DFT results

O4SiSn [Cmmm, orthorhombic] / MACE-MPA-0 (machine-learned potential) / incompressibility: 227 GPa
MoO3-II, two-dimensional structure, 1 layer / r²SCAN+rVV10 / ionization potential (IP): 8.86 eV [observed: MoO3 (Pnma): ionisation energy 9.5 eV]
In2N5Sc3 [I4/mmm, tetragonal], (110) slab, 6.9 Å film / DFT (PBE) / ionization potential (IP): 4.11 eV
hcp Ir [P63/mmc], (0001) surface, 6.7 Å film / MEAM (force field) / surface energy σ: 2.75 J/m²
GeMoSi [I4mm, tetragonal] / PET-OMat-S (machine-learned potential) / GH: 140.8 GPa / Young's modulus (Voigt–Reuss–Hill average): 333.1 GPa / C11: 323.8 GPa / C12: 112.5 GPa / C13: 81.39 GPa / C33: 376.8 GPa
Ni3Si [Pm-3m, cubic], neutral Si-on-Ni antisite defect, 32-atom cell / DFT (PBEsol) / average nearest-neighbor outward relaxation at the defect site: 0.000 angstrom / maximum host-atom displacement: 0.125 angstrom
C3Hf2W2 [R-3m, rhombohedral], neutral vacant Hf site, 28-atom cell / r2SCAN meta-GGA / density of states within about 0.4 eV of the Fermi energy: 0.387 states/eV per atom
C2GeSi3 [Pmm2, orthorhombic], neutral Si-on-Ge antisite defect, 24-atom cell, from the pure elements / DFT (PBE) / ΔEf: -0.25 eV